DFT results

Within GGA-PBEsol, Au1 Cu1 Hf2 (space group P4/mmm) is found to have an incompressibility of 152 GPa.

Within HSE, Cs2 I4 Se1 (space group I4/mmm) (under biaxial strain of +3% in the (001) plane, other dimensions fixed) is found to have a theoretical direct gap Eg,dir of 2.454 eV.

C1 Ge2 Sn7 (space group R3m) was studied in PET-OMat-S (machine-learned potential), where its stiffness matrix element C44 equals 18.28 GPa, its Poisson's ratio (Hill) equals 0.302, its Vickers hardness HV from an empirical formula equals 2.949 GPa, its longitudinal acoustic velocity (polycrystalline average) equals 3.543 km s⁻¹, its transverse wave speed cT in a polycrystalline solid equals 1.886 km s⁻¹ and its elastic Debye temperature θD equals 202.2 K.

Within mBJ, CsBaCO3F (space group P-6m2) is found to have a theoretical direct gap Eg,dir of 7.256 eV.